HSE06 on r2SCAN+rVV10 geometries predicts that polar Pca2₁ ZrO₂ containing Sr on 3.12% of cation sites together with compensating O-site vacancies on 1.56% of O sites (epitaxial constraint: polar phase (111), biaxial strain -1%, orientation of lowest energy for this phase, 1 SQS, Zr₃₁SrO₆₃) (remark: not checked against measurements) has a highest filled level relative to the polar Pca21 film's (aligned at the anions) of 0.00 eV and a lowest empty level relative to the polar Pca21 film's (aligned at the anions) of 0.00 eV.

HSE06 on r2SCAN+rVV10 geometries gives monoclinic (P21/c) HfO2 with Ba on 3.12% of the cation sites and compensating vacancies on 1.56% of the O sites (clamped to the polar phase's (111) plane at -2% biaxial strain, in its own lowest orientation, one quasi-random Hf31BaO63 cell) (remark: not checked against measurements; the monoclinic phase is strongly distorted) a highest filled level relative to the polar Pca21 film's (aligned at the anions) of -0.01 eV and a lowest empty level relative to the polar Pca21 film's (aligned at the anions) of 0.28 eV.

HSE06 on r2SCAN+rVV10 geometries gives HfO₂ in the monoclinic P21/c phase (epitaxial constraint: polar phase (001), biaxial strain -2%, orientation chosen by lowest energy for this phase) (remark: not checked against measurements) a highest filled level relative to the polar Pca21 film's (aligned at the anions) of -0.10 eV and a lowest empty level relative to the polar Pca21 film's (aligned at the anions) of -0.44 eV.

HSE06 on r2SCAN+rVV10 geometries gives Ce-doped monoclinic HfO₂ (P21/c) with 6.25% of cation sites substituted (epitaxial constraint: polar phase (111), biaxial strain -2%, orientation of lowest energy for this phase, 1 SQS, Hf₃₀Ce₂O₆₄) (remark: not checked against measurements; the monoclinic phase is strongly distorted) a highest filled level relative to the polar Pca21 film's (aligned at the anions) of -0.12 eV and a lowest empty level relative to the polar Pca21 film's (aligned at the anions) of -0.05 eV.

HSE06 on r2SCAN+rVV10 geometries gives ZrO₂ + 6.25 at.% Ti (cation basis), orthorhombic Pbca, antipolar (epitaxial constraint: polar phase (001), biaxial strain -1%, orientation of lowest energy for this phase, 1 SQS, Zr₃₀Ti₂O₆₄) (remark: not checked against measurements) a highest filled level relative to the polar Pca21 film's (aligned at the anions) of -0.12 eV and a lowest empty level relative to the polar Pca21 film's (aligned at the anions) of -0.15 eV.

HSE06 on r2SCAN+rVV10 geometries gives aluminum-doped HfO₂, antipolar orthorhombic phase (Pbca), 6.25% of cation sites doped, 1.56% of oxygen sites vacant as compensation (epitaxial constraint: polar phase (001), biaxial strain -2%, orientation of lowest energy for this phase, 1 SQS, Hf₃₀Al₂O₆₃) (remark: not checked against measurements) a highest filled level relative to the polar Pca21 film's (aligned at the anions) of -0.02 eV and a lowest empty level relative to the polar Pca21 film's (aligned at the anions) of -0.22 eV.

HSE06 on r2SCAN+rVV10 geometries predicts that HfO₂, tetragonal, S.G. P42/nmc, 6.25% of cation sites occupied by Ti (epitaxial constraint: polar phase (111), biaxial strain -3%, orientation of lowest energy for this phase, 1 SQS, Hf₃₀Ti₂O₆₄) (remark: not checked against measurements; the tetragonal cell is distorted, and is tetragonal only on average) has a highest filled level relative to the polar Pca21 film's (aligned at the anions) of -0.18 eV and a lowest empty level relative to the polar Pca21 film's (aligned at the anions) of 0.14 eV.

HSE06 on r2SCAN+rVV10 geometries gives Ge-doped monoclinic Hf₀.₅Zr₀.₅O₂ (P21/c) with 6.25% of cation sites substituted (epitaxial constraint: polar phase (001), biaxial strain -3%, orientation of lowest energy for this phase, 1 SQS, Hf₁₅Zr₁₅Ge₂O₆₄) (remark: not checked against measurements) a highest filled level relative to the polar Pca21 film's (aligned at the anions) of 0.06 eV and a lowest empty level relative to the polar Pca21 film's (aligned at the anions) of -0.16 eV.

HSE06 on r2SCAN+rVV10 geometries gives t-Hf₀.₅Zr₀.₅O₂:Sc (P42/nmc) with 6.25% Sc on the cation sublattice and 1.56% charge-compensating V_O on the O sublattice (epitaxial constraint: polar phase (111), biaxial strain 0%, orientation of lowest energy for this phase, 1 SQS, Hf₁₅Zr₁₅Sc₂O₆₃) (remark: not checked against measurements) a highest filled level relative to the polar Pca21 film's (aligned at the anions) of -0.13 eV and a lowest empty level relative to the polar Pca21 film's (aligned at the anions) of 0.52 eV.

HSE06 on r2SCAN+rVV10 geometries gives polar Pca2₁ Hf₀.₅Zr₀.₅O₂ containing La on 6.25% of cation sites together with compensating O-site vacancies on 1.56% of O sites (epitaxial constraint: polar phase (001), biaxial strain +2%, orientation of lowest energy for this phase, 1 SQS, Hf₁₅Zr₁₅La₂O₆₃) (remark: not checked against measurements) a highest filled level relative to the polar Pca21 film's (aligned at the anions) of -0.01 eV and a lowest empty level relative to the polar Pca21 film's (aligned at the anions) of 0.09 eV.

HSE06 on r2SCAN+rVV10 geometries predicts that monoclinic (P21/c) HfO2 with Si on 6.25% of the cation sites (clamped to the polar phase's (001) plane at -3% biaxial strain, in its own lowest orientation, one quasi-random Hf30Si2O64 cell) (remark: not checked against measurements) has a highest filled level relative to the polar Pca21 film's (aligned at the anions) of 0.14 eV and a lowest empty level relative to the polar Pca21 film's (aligned at the anions) of -0.34 eV.